RPBE//rev-vdW-DF2 gives CH3O adsorbed on the Ru(10-15) surface (remark: the same calculation in rev-vdW-DF2 missed its lab check) an energy of formation from CH4(g), H2O(g) and H2(g) of 0.65 eV. optB88-vdW//rev-vdW-DF2 gives MoH((CH3)3CN)2Cl adsorbed on Mo(110) (remark: the same calculation in rev-vdW-DF2 missed its lab check; a ligand is bound by another atom than usual) a ΔE_f (vs. Mo(s), CH4(g), NH3(g), HCl(g), H2(g)) of 0.51 eV. DD-PBE0 predicts that O interstitial in low-density amorphous InGaZnO4 (5.24 g/cm³) (at a site where it rests at charge 0 as a peroxide ion, with O bonded to Zn at 2.11 Å, In at 2.21 Å, and O bonded to Ga at 1.90 Å, In at 2.25 Å, Fermi level at the conduction band minimum, against ½O2) (remark: a learned potential made the glass; not checked against measurements, and a related check on crystals missed; a single hole may be bound too weakly; one site in one model) has an E^f (q = -1) of -0.39 eV. rev-vdW-DF2 gives cyclo[CCH2CH2CHCHCH2CH2CH] adsorbed on Ir(111) precovered with 3.9 C per nm² (simulation cell of 1.03 nm² in the surface plane) (remark: this method missed its lab check on clean surfaces; the layer rearranges into a higher form than its reference, and a lower one may exist; the search may have missed a lower arrangement of the layer) a formation energy relative to CH4(g) and H2(g) of 6.91 eV and a change in E_ads with respect to the pristine surface (positive = less strongly bound) of 0.72 eV. rev-vdW-DF2 gives Al(acac)(CH3)* on Rh(211) (acac: acetylacetonate) (remark: this method missed its lab check) an energy of formation from Al(s), CH4(g), H2O(g) and H2(g) of 1.14 eV. optB88-vdW//rev-vdW-DF2 gives Co(CO) on Si-terminated CoSi2(111) with 8.1 O atoms per nm² preadsorbed (simulation cell of 1.12 nm² in the surface plane) (remark: the same calculation in rev-vdW-DF2 missed its lab check on clean surfaces; the surface itself rearranges; the layer rearranges into a lower form than its reference; an adsorbed state may be short-lived; the layer has a lower arrangement that the search missed; the search may have missed a lower arrangement of the layer; may include a further rebuilding of the surface) an energy of formation from Co(s), CH4(g), H2O(g) and H2(g) of 1.00 eV and a change in E_ads with respect to the pristine surface (positive = less strongly bound) of 0.56 eV.